Calculated properties

Ti6GeSi2 (P-62m), (10-10)-oriented surface, 5.9 Å film | r2SCAN | surface energy 2.5 J/m2
Sc2GeTe (P63/mmc), (11-20)-oriented surface, 4.0 Å film | LDA (remark: doubtful: it includes the strain energy of another functional's geometry) | surface energy 1.1 J/m2
Bi3TeSe3 (P21/m), (010)-oriented surface, 4.0 Å film | MACE-MPA-0 (machine-learned potential) | surface energy 0.2 J/m2
Al2O3 (alumina) (P21/c), (001)-oriented surface, 7.5 Å film | MACE-MPA-0 (machine-learned potential) | surface energy 1.1 J/m2 [experimental value: Al2O3 (phase not stated): mean surface energy = 0.9 J/m²]